Simulation summary

When ZnHgS2 (zinc mercury sulfide) (Pmn2_1) is calculated with r²SCAN, the crystallographic density Dx is 5.822 g/cm³, the average distance from each atom to its closest neighbor is 2.391 Å, the a is 4.001 Å, the cell length b is 7.075 Å, the mean interatomic distance between zinc and its 4 nearest neighbouring atoms is 2.368 Å and the mean interatomic distance between mercury and its 4 nearest neighbouring atoms is 2.552 Å.

When Rb2SnTeO6 (R3) is calculated with r²SCAN, the V/N is 17 A^3/atom.

We ran r²SCAN on the Mn-Zn-Sn compound MnZnSn (P4/nmm) (on the lattice of MnZnGe) and found that its softest optical mode frequency at q = 0 (negative if unstable) is 97.28 cm^-1.

When Ta3N2 (tantalum nitride) (R-3c) is calculated with r²SCAN, the crystallographic density Dx is 15.45 g/cm³, the average distance from each atom to its closest neighbor is 2.133 Å, the a is 5.235 Å, the c lattice constant is 15.51 Å and the average Ta-site bond length (4 nearest neighbors) is 2.168 Å.

We ran GGA-PBEsol on InGa3Ge4O14 (R-3m) and found that its enthalpy of formation is -1.6 eV atom⁻¹.

When GaAlPSb (R3m) is calculated with GGA-PBEsol, the softest optical mode frequency at q = 0 (negative if unstable) is 66.86 cm^-1, the mean κ_lat (T = 300 K) is 26.65 W/mK, the κL (⊥ c, 300 K) is 29.02 W/mK, the c-axis κ_lat at 300 K is 21.89 W/mK and the direction-averaged lattice contribution to the thermal conductivity at 300 K with every element isotopically pure is 27.14 W/mK.

We ran HSE06 on AlNO4 (P2_1) and found that its calculated lowest direct bandgap is 7.915 eV.

We ran SevenNet-l3i5 (machine-learned potential) on YLu2TaO7 (yttrium lutetium tantalum oxide) (Cmcm) and found that its arithmetic mean of the Voigt and Reuss shear moduli is 90.78 GPa, its aggregate Young's modulus Y (VRH) is 230.6 GPa, its Poisson's ratio (Voigt–Reuss–Hill average) is 0.270, its longitudinal acoustic velocity (polycrystalline average) is 5.811 km s⁻¹, its isotropic aggregate VS is 3.261 km s⁻¹ and its Debye temperature derived from elastic moduli is 460.2 K.

We ran MACE-MPA-0 (machine-learned potential) on the Mn-Ni compound MnNi7 (Fm-3m) (-1.5% biaxial strain in the (001) plane) and found that its softest optical mode frequency at q = 0 (negative if unstable) is 121.0 cm^-1.

When Mg2VAs3 (magnesium vanadium arsenide) (Cmc2_1) is calculated with GGA-PBEsol, the Debye temperature derived from elastic moduli is 160.3 K.

We ran LDA on CoGa2Se4 (cobalt gallium selenide) (I-42m) (+1.5% biaxial strain in the (001) plane, other dimensions held) and found that its largest local magnetic moment (spin contribution) is 2.046 μB.

We ran vdW-DF-cx on Ga3PAs2 (I-4m2) and found that its V/N is 23 A^3/atom.